The etch step (*O)2SiF2 + HF(g) + H2O(g) → (*O)SiF3 + *OH + H2O(g) (HF breaking the Si-O back bond, with H2O as the proton's relay) on OH-terminated α-quartz SiO2(0001) (9.7 geminal silanols/nm²) (1.44 nm² cell) was studied in ωB97M-V//r²SCAN+rVV10 with a CCSD(T) cluster correction (remark: r2SCAN+rVV10 missed its lab check on barriers; a higher saddle may lie on the way; a lower path may exist; the saddle covers only a later part of the step), where its activation barrier (from the adsorbed state) equals 1.27 eV and its transition-state energy (relative to the separated reactants) equals 0.10 eV. Within harmonic transition-state theory on r²SCAN+rVV10//rev-vdW-DF2, loss of one I atom from adsorbed SiCl2I2 to the surface, forming SiCl2I* and I*, on Si-terminated TiSi2 (C54) (111) (remark: the same calculation in rev-vdW-DF2 missed its lab check on barriers) is found to have a log10 of the forward rate constant in s⁻¹ (200 °C) of 9.5, a log10 of the forward rate constant in s⁻¹ (300 °C) of 10.0, a log10 of the forward rate constant in s⁻¹ (400 °C) of 10.4, a log10 of the backward rate constant in s⁻¹ (300 °C, per site at unit coverages) of 0.1 and a log10 of the reaction probability per collision from the gas (300 °C) of -2.4. Within TASK on r²SCAN geometries, ZnO (P63mc) with Nb on 6.25% of the Zn sites (2.6×10²¹ cm⁻³) (periodic array of neutral dopants, at the undoped r2SCAN lattice, no spin-orbit coupling) (remark: not checked against measurements) is found to have a mean energy of the second-lowest majority-spin Nb d level in the conduction band (above the valence band edge) of 4.53 eV, a bottom of the second-lowest majority-spin Nb d level in the conduction band (above the valence band edge) of 4.30 eV, a top of the second-lowest majority-spin Nb d level in the conduction band (above the valence band edge) of 4.77 eV, a filling of the second-lowest majority-spin Nb d level in the conduction band of 0.0 % and a share on Nb of the second-lowest majority-spin Nb d level in the conduction band of 54 %. Within r²SCAN+rVV10//rev-vdW-DF2, the (101) surface of MoSi2 (space group I4/mmm) (outer planes as cut: Si/Mo/Si/Si at depths of 0.0/1.0/2.0/3.0 Å, axes: 3.2 × 3.2 × 7.9 Å) (remark: not checked against measurements) is found to have a surface energy of 2.60 J/m2. Within ωB97X-D3(BJ), gaseous GeH2(SMe2)⁺ (doublet, cation of: (dimethyl sulfide)dihydridogermanium) is found to have a Hirshfeld charge on the Ge atom of 0.39 e, a Hirshfeld charge on each lone H on the central Ge of 0.00 e, a Hirshfeld charge on the dimethyl sulfide ligand of 0.61 e, a Hirshfeld spin population on the Ge atom of 0.75, a Hirshfeld spin population on each lone H on the central Ge of 0.07 and a Hirshfeld spin population on the dimethyl sulfide ligand of 0.12. An O atom (bonded to 1 In, 1 Ga and 2 Zn; 3.87 Å from the defect) at an O vacancy (charge 0; the missing O was bonded to 1 In, 1 Ga and 2 Zn; nearest metals Zn at 1.8 Å, Ga at 2.1 Å, In at 2.5 Å, Zn at 2.6 Å and Zn at 2.9 Å) in amorphous In-Ga-Zn-O (In:Ga:Zn = 1:1:2) was studied in LAK on r²SCAN geometries (remark: such values missed their lab check; a learned potential made the glass), where its quadrupole coupling C_Q of ¹⁷O equals -1.73 MHz. the reaction iPr-dad* → CH3CH(CH3)NCHCNCH(CH3)CH3* + H* on Si-terminated NiSi2(111) (iPr-dad: 1,4-diisopropyl-1,4-diazabutadiene) was studied in harmonic transition-state theory on RPBE//rev-vdW-DF2, where its log10 of the forward rate constant in s⁻¹ (200 °C) equals 0.6, its log10 of the forward rate constant in s⁻¹ (300 °C) equals 2.7, its log10 of the forward rate constant in s⁻¹ (400 °C) equals 4.3, its log10 of the backward rate constant in s⁻¹ (300 °C, per site at unit coverages) equals 7.4 and its log10 of the reaction probability per collision from the gas (300 °C) equals -9.4. Al-terminated RuAl(100) with an adlayer of Al(CH3) (1.07 nm² cell) was studied in r²SCAN+rVV10//rev-vdW-DF2 (remark: not checked against measurements; lies above a mixture of thinner and denser layers in rev-vdW-DF2), where its mean formation energy per adsorbate (1.9 per nm², against Al(s), CH4(g) and H2(g)) equals 0.42 eV, its mean formation energy per adsorbate (2.8 per nm², against Al(s), CH4(g) and H2(g)) equals 0.35 eV, its mean formation energy per adsorbate (3.7 per nm², against Al(s), CH4(g) and H2(g)) equals 0.33 eV and its mean formation energy per adsorbate (5.6 per nm², against Al(s), CH4(g) and H2(g)) equals 0.31 eV. Within PBEsol on HSE06 geometries, the V_O-V_O complex in A-type lanthanum sesquioxide (charge -3, spin 3/2, on the O site with 4 La at a mean 2.39 Å and the O site with 4 La at a mean 2.39 Å, about C2h symmetry, nucleus: O with 4 La at 2.34 to 2.44 Å, 4.65 Å from the atom with the most spin, mean of 4 alike) (remark: the ground state is unsure) is found to have an isotropic ¹⁷O hyperfine coupling a of -0.17 MHz, an axial ¹⁷O hyperfine coupling b (A∥ = a + 2b) of -0.42 MHz and a net spin on the atom (in its Voronoi cell) of 0.031 electrons. Within LDA on r²SCAN+rVV10 geometries, a shorted metal-ferroelectric-metal structure of Pca2_1 Hf0.5Zr0.5O2(001) with W(110) as top and bottom electrodes (8 cation planes thick, ordered alloy, bcc W strained to fit the film, abrupt single-domain model, polarization counted from cubic fluorite, with La in place of all the outermost cations and 1/2 O removed for each outermost cation at its top interface, polarized toward the top interface) (remark: not checked against measurements) is found to have an out-of-plane electric field in the film (negative if it opposes the polarization) of 0.3 MV/cm. Within ωB97M-V//ωB97X-D3(BJ), the gas-phase DI process e⁻ + FeH2(CO) → FeH2⁺ + CO + 2e⁻ accompanied by isomerization of the fragment ion (remark: not checked against measurements; unsure, as CCSD(T) disagrees; a ground state's spin is unsure) is found to have a thermochemical threshold energy at 0 K of 7.97 eV. Within r²SCAN+rVV10//rev-vdW-DF2, the formation of AlI2* and CH3CH(CH2)CH3* from Al(CH3CH(CH2)CH3)I2* on the Al-terminated γ-TiAl(110) slab (remark: this method puts whole depositions too far uphill; the slab's lower magnetic state isn't used) is found to have a reaction energy (each species adsorbed separately) of 0.15 eV.